First-principles data

polar orthorhombic (Pca21) HfO2 with Sr on 6.25% of the cation sites and compensating vacancies on 3.12% of the O sites, with the dopants filling adjacent cation planes in turn, normal to the polar phase's b axis, stress-free, Hf30Sr2O62 cell | DFT-PBEsol (remark: not checked against measurements) | ε_∞ (mean): 5.01
P42/nmc tetragonal HfO2 containing 9.38% silicon on the metal sites, zero stress, one Hf29Si3O64 special quasirandom structure (SQS) | DFT (LDA) (remark: not checked against measurements; the tetragonal cell is distorted, and is tetragonal only on average) | ε_∞ (mean): 5.01
tetragonal (P42/nmc) phase of ZrO2 doped with Ag on 6.25% of cation sites, with 4.69% of the O sites vacant for charge compensation, zero stress, one Zr30Ag2O61 special quasirandom structure (SQS) | DFT-HSE06 (remark: not checked against measurements; the tetragonal cell is distorted, and is tetragonal only on average) | ε_∞ (mean): 4.63
tetragonal (P42/nmc) Hf0.5Zr0.5O2 with N on 1.56% of the anion sites and F on 1.56% of the anion sites, zero stress, one Hf16Zr16O62NF special quasirandom structure (SQS) | r2SCAN+rVV10 (remark: not checked against measurements) | ε_∞ (mean): 4.94